Computed values

| formula | system | theory | result |
|---|---|---|---|
| the first transition state in the aqueous cleavage of the Si-N bond of Si(OH)3-N(SiH3)2 (a cluster model of silicon nitride) by HF with H3PO4 | 3 further explicit waters, etchant at 1 mol/L, its parts already together, associative path; at this point: Si-F forms | ωB97M-V/SMD//B3LYP-D4 | Wiberg bond index of the Si–N bond to the leaving group 0.67; partial charge on the central Si from IAO population analysis 1.86 e; partial charge on the leaving nitrogen from intrinsic atomic orbital analysis -1.34 e; Wiberg index of the developing Si···F bond 0.26 |
| the first transition state in the aqueous cleavage of the Si-N bond of Si(NH2)3-NHSiF3 (a cluster model of silicon nitride) by HF2⁻ | 3 further explicit waters, etchant at 1 mol/L, associative path; at this point: Si-F forms | ωB97M-V/SMD//B3LYP-D4 | Wiberg bond index of the Si–N bond to the leaving group 0.73; partial charge on the central Si from IAO population analysis 1.78 e; partial charge on the leaving nitrogen from intrinsic atomic orbital analysis -1.22 e; Wiberg index of the developing Si···F bond 0.13 |
| intermediate INT1 of aqueous-phase Si–N bond scission by NH2O⁻ in the Si3N4 model cluster SiF3-N(SiH3)2 | 3 further explicit waters, etchant at 1 mol/L, associative path; at this point: adduct | ωB97M-V/SMD//B3LYP-D4 | Wiberg bond index of the Si–N bond to the leaving group 0.76; partial charge on the central Si from IAO population analysis 1.94 e; partial charge on the leaving nitrogen from intrinsic atomic orbital analysis -1.33 e |
| third transition state for Si–N bond cleavage by aqueous HF2⁻ in the silicon nitride cluster model Si(NH2)2F-NHSiH3 | 6 further explicit waters, etchant at 1 mol/L, associative path; at this point: H transfer | ωB97M-V/SMD//B3LYP-D4 | Wiberg bond index of the Si–N bond to the leaving group 0.61; partial charge on the central Si from IAO population analysis 1.84 e; partial charge on the leaving nitrogen from intrinsic atomic orbital analysis -1.07 e |
| first intermediate formed when aqueous HF cleaves the Si-N bond of the silicon nitride model cluster Si(NHSiH3)2(NH2)-NH2 | 3 further explicit waters, etchant at 1 mol/L, associative path; at this point: adduct | ωB97M-V/SMD//B3LYP-D4 | Wiberg bond index of the Si–N bond to the leaving group 0.74; partial charge on the central Si from IAO population analysis 1.75 e; partial charge on the leaving nitrogen from intrinsic atomic orbital analysis -1.00 e; Wiberg bond order of the new Si–F bond 0.45 |
| intermediate in the aqueous cleavage of the Si-N bond of Si(NH2)3-NH2 (a cluster model of silicon nitride) by H2SO4 | 3 further explicit waters, etchant at 1 mol/L, its parts already together, associative path; at this point: adduct | ωB97M-V/SMD//B3LYP-D4 | Wiberg bond index of the Si–N bond to the leaving group 0.45; partial charge on the central Si from IAO population analysis 1.73 e; partial charge on the leaving nitrogen from intrinsic atomic orbital analysis -0.76 e; Wiberg bond order of the new Si–O bond 0.58 |
| the second intermediate in the aqueous cleavage of the Si-N bond of Si(NH2)2(OH)-NHSiH3 (a cluster model of silicon nitride) by water (helped by NH3) | 3 further explicit waters, etchant at 1 mol/L, associative path; at this point: adduct | ωB97M-V/SMD//B3LYP-D4 | Wiberg bond index of the Si–N bond to the leaving group 0.74; partial charge on the central Si from IAO population analysis 1.76 e; partial charge on the leaving nitrogen from intrinsic atomic orbital analysis -1.18 e |
| second intermediate in the NH3-assisted hydrolysis of the Si–N bond of Si(NHSiH3)3-NH2 (silicon nitride cluster model) in aqueous solution | 3 further explicit waters, etchant at 1 mol/L, associative path; at this point: adduct | ωB97M-V/SMD//B3LYP-D4 | Wiberg bond index of the Si–N bond to the leaving group 0.36; partial charge on the central Si from IAO population analysis 1.70 e; partial charge on the leaving nitrogen from intrinsic atomic orbital analysis -0.77 e; Wiberg bond order of the new Si–O bond 0.69 |
| first transition state in the aqueous cleavage of the Si-N bond of Si(NH2)3-N(SiH3)2 (a cluster model of silicon nitride) by HF with H3O⁺ | 3 further explicit waters, etchant at 1 mol/L, its parts already together, associative path; at this point: Si-O forms | ωB97M-V/SMD//B3LYP-D4 | Wiberg bond index of the Si–N bond to the leaving group 0.86; partial charge on the central Si from IAO population analysis 1.77 e; partial charge on the leaving nitrogen from intrinsic atomic orbital analysis -1.31 e; Wiberg index of the developing Si···O bond 0.03 |
| the first transition state in the aqueous cleavage of the Si-N bond of Si(NH2)F2-N(SiH3)2 (a cluster model of silicon nitride) by HF with H3O⁺ | 3 further explicit waters, etchant at 1 mol/L, its parts already together, associative path; at this point: Si-F forms and H transfer | ωB97M-V/SMD//B3LYP-D4 | Wiberg bond index of the Si–N bond to the leaving group 0.87; partial charge on the central Si from IAO population analysis 2.01 e; partial charge on the leaving nitrogen from intrinsic atomic orbital analysis -1.34 e |
| fourth intermediate in the aqueous cleavage of the Si-N bond of SiF3-NHSiH3 (a cluster model of silicon nitride) by water (helped by H2SO4) | 3 further explicit waters, etchant at 1 mol/L, its parts already together, associative path; at this point: adduct | ωB97M-V/SMD//B3LYP-D4 | Wiberg bond index of the Si–N bond to the leaving group 0.44; partial charge on the central Si from IAO population analysis 1.94 e; partial charge on the leaving nitrogen from intrinsic atomic orbital analysis -0.93 e |
| the fourth transition state in the aqueous cleavage of the Si-N bond of Si(NH2)(OH)2-N(SiH3)2 (a cluster model of silicon nitride) by OH⁻ | 3 further explicit waters, etchant at 1 mol/L, associative path; at this point: Si-N breaks | ωB97M-V/SMD//B3LYP-D4 | Wiberg bond index of the Si–N bond to the leaving group 0.20; partial charge on the central Si from IAO population analysis 1.82 e; partial charge on the leaving nitrogen from intrinsic atomic orbital analysis -1.35 e |
| first transition state in the aqueous cleavage of the Si-N bond of Si(NHSiH3)(OSiH3)(OH)-NHSiH3 (a cluster model of silicon oxynitride) by H3PO4 | 3 further explicit waters, etchant at 1 mol/L, associative path; at this point: Si-O forms | ωB97M-V/SMD//B3LYP-D4 | Wiberg bond index of the Si–N bond to the leaving group 0.55; partial charge on the central Si from IAO population analysis 1.84 e; partial charge on the leaving nitrogen from intrinsic atomic orbital analysis -0.95 e; Wiberg index of the developing Si···O bond 0.13 |
| the second transition state in the aqueous cleavage of the Si-N bond of Si(NHSiH3)3-NH2 (a cluster model of silicon nitride) by H2F3⁻ | 3 further explicit waters, etchant at 1 mol/L, associative path; at this point: Si-N breaks and H transfer | ωB97M-V/SMD//B3LYP-D4 | Wiberg bond index of the Si–N bond to the leaving group 0.13; partial charge on the central Si from IAO population analysis 1.80 e; partial charge on the leaving nitrogen from intrinsic atomic orbital analysis -0.84 e |
| third intermediate in the aqueous cleavage of the Si-N bond of SiF3-NHSi(OH)3 (a cluster model of silicon nitride) by OH⁻ | 3 further explicit waters, etchant at 1 mol/L, associative path; at this point: adduct | ωB97M-V/SMD//B3LYP-D4 | Wiberg bond index of the Si–N bond to the leaving group 0.36; partial charge on the central Si from IAO population analysis 1.93 e; partial charge on the leaving nitrogen from intrinsic atomic orbital analysis -0.97 e |
| intermediate in the aqueous cleavage of the Si-N bond of Si(NH2)3-NH2 (a cluster model of silicon nitride) by NH2OH (by its O) | 3 further explicit waters, etchant at 1 mol/L, associative path; at this point: adduct | ωB97M-V/SMD//B3LYP-D4 | Wiberg bond index of the Si–N bond to the leaving group 0.36; partial charge on the central Si from IAO population analysis 1.72 e; partial charge on the leaving nitrogen from intrinsic atomic orbital analysis -0.77 e; Wiberg bond order of the new Si–O bond 0.56 |
| the first intermediate in the aqueous cleavage of the Si-N bond of Si(NH2)3-NHSiH3 (a cluster model of silicon nitride) by HF2⁻ with NH4⁺ | 3 further explicit waters, etchant at 1 mol/L, its parts already together, associative path; at this point: adduct | ωB97M-V/SMD//B3LYP-D4 | Wiberg bond index of the Si–N bond to the leaving group 0.74; partial charge on the central Si from IAO population analysis 1.76 e; partial charge on the leaving nitrogen from intrinsic atomic orbital analysis -1.18 e; Wiberg bond order of the new Si–F bond 0.46 |
| the first intermediate in the aqueous cleavage of the Si-N bond of Si(NH2)3-N(SiH3)2 (a cluster model of silicon nitride) by water (helped by HF) | 3 further explicit waters, etchant at 1 mol/L, associative path; at this point: adduct | ωB97M-V/SMD//B3LYP-D4 | Wiberg bond index of the Si–N bond to the leaving group 0.64; partial charge on the central Si from IAO population analysis 1.70 e; partial charge on the leaving nitrogen from intrinsic atomic orbital analysis -1.34 e; Wiberg bond order of the new Si–O bond 0.45 |
| fourth transition state in the aqueous cleavage of the Si-N bond of Si(NH2)(OH)2-NHSiH3 (a cluster model of silicon nitride) by F⁻ | 3 further explicit waters, etchant at 1 mol/L, associative path; at this point: Si-N breaks | ωB97M-V/SMD//B3LYP-D4 | Wiberg bond index of the Si–N bond to the leaving group 0.22; partial charge on the central Si from IAO population analysis 1.83 e; partial charge on the leaving nitrogen from intrinsic atomic orbital analysis -0.97 e |
| fifth transition state in the aqueous cleavage of the Si-N bond of Si(NH2)3-NHSiH3 (a cluster model of silicon nitride) by acetic acid | 3 further explicit waters, etchant at 1 mol/L, associative path; at this point: H transfer | ωB97M-V/SMD//B3LYP-D4 | Wiberg bond index of the Si–N bond to the leaving group 0.41; partial charge on the central Si from IAO population analysis 1.70 e; partial charge on the leaving nitrogen from intrinsic atomic orbital analysis -0.92 e |
| the second transition state in the aqueous cleavage of the Si-N bond of Si(NH2)3-NHCH3 (a cluster model of SiCN) by F⁻ | 3 further explicit waters, etchant at 1 mol/L, associative path; at this point: H transfer | ωB97M-V/SMD//B3LYP-D4 | Wiberg bond index of the Si–N bond to the leaving group 0.52; partial charge on the central Si from IAO population analysis 1.74 e; partial charge on the leaving nitrogen from intrinsic atomic orbital analysis -0.75 e |
| second transition state (TS2) for breaking the Si-N bond of the Si3N4 model cluster Si(NH2)2(OH)-NHSiH3 with H3PO4 in water | 3 further explicit waters, etchant at 1 mol/L, associative path; at this point: H transfer | ωB97M-V/SMD//B3LYP-D4 | Wiberg bond index of the Si–N bond to the leaving group 0.61; partial charge on the central Si from IAO population analysis 1.76 e; partial charge on the leaving nitrogen from intrinsic atomic orbital analysis -1.08 e |
| second transition state in the aqueous cleavage of the Si-N bond of Si(NH2)2F-N(SiH3)2 (a cluster model of silicon nitride) by water | 3 further explicit waters, in pure water, associative path; at this point: 3 H transfers | ωB97M-V/SMD//B3LYP-D4 | Wiberg bond index of the Si–N bond to the leaving group 0.68; partial charge on the central Si from IAO population analysis 1.78 e; partial charge on the leaving nitrogen from intrinsic atomic orbital analysis -1.32 e |
| first saddle point along the path for aqueous-phase Si–N cleavage by HF2⁻ in a Si(NH2)2(OH)–N(SiH3)2 cluster representing silicon nitride | 3 further explicit waters, etchant at 1 mol/L, associative path; at this point: Si-F forms | ωB97M-V/SMD//B3LYP-D4 | Wiberg bond index of the Si–N bond to the leaving group 0.72; partial charge on the central Si from IAO population analysis 1.79 e; partial charge on the leaving nitrogen from intrinsic atomic orbital analysis -1.33 e; Wiberg index of the developing Si···F bond 0.16 |